Calculated properties

PBEsol predicts that ZrOTe (space group P4/nmm, no. 129) has a calculated bandgap of 0.51 eV.